First-principles data

- m-HfO2 (-111) slab in vacuum (P21/c, 5 cation layers), clean surface, 2×1 supercell: r2SCAN on r2SCAN+rVV10 geometries (remark: not checked against measurements) surface energy per unit area (mean of both faces) 1.26 J/m^2, relative energy ΔE referenced to monoclinic P21/c bulk 343.4 meV per cation, unsigned vacuum potential jump ΔV_vac between opposite faces 0.00 eV
- a free-standing (111) film of 5 cation layers cut from monoclinic (P21/c) ZrO2, with 3 H2O taken up on each face per 49 Å² cell: r2SCAN+rVV10 (remark: this method missed its lab check) surface energy per unit area (mean of both faces, relative to the crystal and free H2O at 0 K) 0.11 J/m^2, adsorption energy per H2O relative to the bare film (negative if favorable) -1.492 eV
- a free-standing (010) film of 6 cation layers cut from polar orthorhombic (Pca21) Hf0.5Zr0.5O2, polar axis c, Hf and Zr in alternate planes, at -1.5% biaxial strain, bare: one-shot HSE06 on r2SCAN+rVV10 orbitals and geometries (remark: not checked against measurements) surface energy per unit area (mean of both faces, relative to the equally strained crystal) 1.90 J/m^2, E − E_bulk(monoclinic P21/c, unstrained) 596.5 meV per cation, bulk energy difference ΔE (equally strained parent crystal minus unstrained monoclinic P21/c) 86.5 meV per cation